- BeZn$_{3}$Se$_{4}$ in P3m1: PET-OMAD-S+D3(BJ) (machine-learned potential) formation energy per atom -0.6 eV atom⁻¹
- CoPt$_{3}$ in C2/m: DFT-LDA (remark: doubtful: it includes the strain energy of another functional's geometry) formation energy per atom 0.0 eV atom⁻¹
- SrCa$_{3}$Ge$_{4}$ in Cm: MACE-MPA-0 (machine-learned potential) formation energy per atom -0.7 eV atom⁻¹
- Ti$_{6}$Cd$_{2}$Cu in Fmmm: r2SCAN+SOC formation energy per atom -0.1 eV atom⁻¹
- LiYTe$_{2}$ in I4$_{1}$/amd: r2SCAN meta-GGA formation energy per atom -1.5 eV atom⁻¹
- SrMgGa$_{2}$ in R3m: optPBE-vdW formation energy per atom -0.3 eV atom⁻¹
- Cs2KRbTe2 in P-4m2: PBEsol+D3(BJ) formation energy per atom -1.0 eV atom⁻¹
- CaMgRh$_{2}$O$_{2}$ in Fmmm: HSE06 hybrid DFT formation energy per atom -1.1 eV atom⁻¹